Within HSE06, the N-Si pair (N_i–Si_Hf) in monoclinic HfO2 (charge +2, spin 1/2, about C1 symmetry, nucleus: Hf with 7 O at 1.99 to 2.26 Å, 3.2 Å from the atom with the most spin) (remark: the isotropic part lacks core polarization) is found to have a principal ¹⁷⁷Hf hyperfine value (smallest in size) of 4.81 MHz, a principal ¹⁷⁷Hf hyperfine value (middle in size) of 5.03 MHz and a principal ¹⁷⁷Hf hyperfine value (largest in size) of 7.58 MHz.